First-principles data

At the SevenNet-l3i5+D3(BJ) (machine-learned potential) level, monoclinic La3 N1 O1 S2 [C2/m, No. 12] shows a ΔH<sub>f</sub> of -2.51 eV atom⁻¹.
According to r²SCAN+SOC, rhombohedral Ga1 Hg3 La4 [R-3m, No. 166] has a ΔH<sub>f</sub> of -0.64 eV atom⁻¹.
At the RPA@r²SCAN level, HgSbP [R3m] (remark: doubtful: it includes the strain energy of another functional's geometry) shows a ΔH<sub>f</sub> of 0.16 eV atom⁻¹.
According to SOGGA11, In4GaAs5 [Imm2] has a ΔH<sub>f</sub> of -0.17 eV atom⁻¹.
According to PET-MAD-S 1.6 (machine-learned potential), tetragonal ordered Ba<sub>0.5</sub>Sr<sub>0.5</sub>Zn [P4/mmm, No. 123] has a ΔH<sub>f</sub> of -0.19 eV atom⁻¹.
According to HSE06, rhombohedral ordered CsI<sub>2.5</sub>Cl<sub>0.5</sub> [R-3m, No. 166] has a ΔH<sub>f</sub> of -0.93 eV atom⁻¹.
According to r²SCAN, orthorhombic O3 Sr1 Zn2 [Immm, No. 71] has a ΔH<sub>f</sub> of -2.09 eV atom⁻¹.
According to RPA@r²SCAN, hexagonal beryllium sulfide [P6<sub>3</sub>/mmc, No. 194] has a ΔH<sub>f</sub> of -0.82 eV atom⁻¹. In the lab, BeS (F-43m) shows a formation enthalpy of -233.9 kJ/mol (298 K).